Computed values

Within r²SCAN, MgCdGe2P4 [I-4, #82] is found to have a density of 3.79 g/cm³, an energy above competing phases of 0 meV/atom and a cohesive energy of 3.30 eV/atom. Within full matrix elements in PBEsol, on HSE06's bands, chalcopyrite-type CuPN2 is found to have an electron mobility from full matrix elements of 700 cm²/(V s) and a hole mobility from full matrix elements of 15 cm²/(V s).